First-principles data

optB88-vdW on rev-vdW-DF2 geometries gives an ordered monolayer of the amine C6H7N (R-NH2 → RNH2*, R = phenyl) on clean GaN(10-10) surface (2.43 molecules per nm², 2 per cell) (remark: this kind of calculation missed its lab check; such changes were mostly too negative; protons moved, so the layer isn't quite the equation's product) a coating-induced vacuum level shift without band bending of -1.04 eV.